Computed values

half-Heusler MnPtSn in F-43m by DFT-PBEsol => near-Fermi-level density of states (DOS, window half-width ≈ 0.4 eV) 0.595 states/eV per atom, spin polarization ratio near the Fermi energy -13.67 %, G_H 29.65 GPa, VRH Young's modulus 82.11 GPa, C11 150.8 GPa, C12 103.0 GPa
Cd2CuGaTe4 in I-42m, neutral Ga-on-Cu antisite, 32-atom host supercell, chemical potentials taken from the elemental phases by BEEF-vdW (remark: doubtful: it includes the strain energy of another functional's geometry) => energy of formation 1.2 eV
Al4C6HfZr2 in R3m, In on the Al site (site 2 of 4), 1 out of 16 by DFT (r2SCAN) => substitution energy E_sub 2.3 eV
ordered InP0.75As0.25, (11-20)-oriented slab, ~10 Å slab cut parallel to the {110} planes of the cubic parent structure by DFT-PBEsol => EA 4.2 eV
AlGa6Sb7 in R3, neutral Al-on-Ga antisite (site 2 of 2), 28-atom supercell by DFT (LDA) => theoretical HOMO-LUMO energy gap ΔE_HL 0.137 eV
ordered W0.875Mo0.125 in Im-3m, neutral missing W atom (next to 2 Mo and 6 W), in the molybdenum-rich limit, using a cell of 32 atoms by SevenNet-l3i5 (machine-learned potential) => energy of formation 3.6 eV
Ba4PdZn3 in Pmm2 by DFT-PBEsol => near-Fermi-level density of states (DOS, window half-width ≈ 0.4 eV) 0.851 states/eV per atom
Ru2Ta3W(001) surface in Imma, 20.1 Å thin film by hybrid DFT (HSE06) => near-Fermi-level density of states (DOS, window half-width ≈ 0.2 eV) 0.394 states/eV per atom
Pd2Sn3Sr3(010) surface in C2/m, 11.7 Å thin film by DFT (r2SCAN) => near-Fermi-level density of states (DOS, window half-width ≈ 0.2 eV) 0.590 states/eV per atom
K2SbTe4Y in P2/m, neutral Y-on-Sb antisite, 32-atom host supercell, chemical potentials taken from the elemental phases by DFT (r2SCAN) => energy of formation -4.3 eV
CGe2(110) surface in I41/amd, 11.0 Å thin film by hybrid DFT (HSE06) => theoretical band gap E_g 0.0 eV
LaZn3Si in I4mm, neutral La-on-Zn antisite (4-fold site), 25-atom cell, from the pure elements by DFT-PBEsol => energy of formation 2.1 eV